Calculations on Ir3Rh3Ta2VZn3 in Imm2 with vdW-DF2 yield a density of states within about 0.4 eV of the Fermi level of 0.526 states/eV per atom and an energy of mixing from TaIrRhZn and VIrRhZn in the I-4m2 structure of 1.006 meV/atom.